First-principles data

At the DFT (PBEsol) level, the Ga2NP(11-20) surface [#156] (5.3 Å film) shows a calculated lowest direct bandgap of 1.269 eV.
According to hybrid DFT (HSE06), ordered Si0.5Ge0.5O2 [#4] has a calculated lowest direct bandgap of 6.047 eV.
According to DFT (PBEsol), the Pb3S2Se(110) surface [#139] (6.0 Å film) has a calculated lowest direct bandgap of 1.351 eV.
According to HSE06@PBE, the (10-10) surface of PbZnSSe [P63mc] (6.8 Å film) has a calculated lowest direct bandgap of 2.876 eV.
At the HSE06@PBE level, the (100) surface of ZrGeO4 (zirconium orthogermanate) [#119] (7.7 Å film) shows a calculated lowest direct bandgap of 4.660 eV.
According to hybrid DFT (HSE06), the wurtzite magnesium monoxide(10-10) surface [#186] (14.3 Å film) has a calculated lowest direct bandgap of 4.509 eV. Experimentally, bulk MgO (rock-salt, Fm-3m) has a band gap of 7.8 eV (approximate).
According to DFT (LDA), the (110) surface of SnSiO4 [C2221] (15.4 Å film) has a calculated lowest direct bandgap of 2.756 eV.
According to HSE06@PBE, the (110) surface of AlSb [F-43m] (13.2 Å film) has a calculated lowest direct bandgap of 1.862 eV. In experiments on bulk AlSb (F-43m), the smallest direct gap is 2.22 eV (300 K).